First-principles data

crystal & symmetry & case & method & remark & result & observed \\
\hline
SnAlNaTeSe3 & #1 & - & LDA & - & average electron effective mass 0.49 m₀ & - \\
InScGe2O7 & C2 & - & LDA & doubtful: it includes the strain energy of another functional's geometry & enthalpy of formation -2.4 eV atom⁻¹ & - \\
gold difluoride & #64 & +2% [001] uniaxial strain & vdW-DF2 & - & electronic density of states near the Fermi level (within about 0.2 eV) 0.620 states/eV per atom; E_strained − E_unstrained 0.396 meV atom⁻¹; uniaxial stress (tension positive) 0.361 GPa & - \\
Cr-Co compound CrCo4 & #87 & - & mBEEF & doubtful: it includes the strain energy of another functional's geometry & enthalpy of formation 0.0 eV atom⁻¹ & - \\
potassium scandium oxide KScO2 & #194 & - & LDA & - & volume per atom 13 A^3/atom & - \\
rubidium potassium magnesium oxide RbKMgO2 & #107 & at the lattice parameters of RbKCdO2 & LDA & - & calculated electronic band gap 0.8 eV & - \\
Al2ZnCuAu2Ti2 & #115 & - & r²SCAN & - & volume per atom 15 A^3/atom & - \\
sodium nitrite & #38 & - & HSE06 & - & enthalpy of formation -0.8 eV atom⁻¹ & NaNO2 (Imm2): formation enthalpy = -358.65 kJ/mol (298 K) \\
Cd4S3Se & #139 & - & PBEsol & - & volume per atom 20 A^3/atom & - \\
Sc2SnO5 & Cmc21 & - & MACE-MPA-0 (machine-learned potential) & - & volume per atom 12 A^3/atom & - \\
Na2KPO3S & #8 & -1.5% (001) biaxial strain, out-of-plane dimension fixed & r²SCAN & - & avg. NN distance rNN 1.940 Å; minimum first-shell distance around O 1.533 Å; largest O–ligand distance in the first coordination shell 1.535 Å & - \\
LaInAlSn & Pmmm & - & LDA & - & volume per atom 24 A^3/atom & - \\